Q: What does r²SCAN molecular dynamics give for the recoil ejection of O from the surface of bare bixbyite Y2O3(111) (initial kinetic energy 12.43 eV on the highest O atom (O-Y bonds to the surface: 3), velocity 25° from the outward normal at a random open azimuth, 1.94 nm² cell, 0 K, one trajectory)?
A: The outward z-displacement of O at time 52.48 fs is 3.54 Å and the outward z-displacement of O at time 64.73 fs is 4.04 Å.